Computed values

At the PET-MAD-S 1.6 (machine-learned potential) level, RbAgGaF6 in C2, #5 shows a G_VRH of 9.87 GPa, an E_VRH of 26.77 GPa, a Hill-averaged Poisson ratio of 0.356, a v_L (polycrystal) of 3.369 km/s, a S-wave velocity of the polycrystalline material of 1.592 km/s and a Θ_D (elastic) of 204.0 K.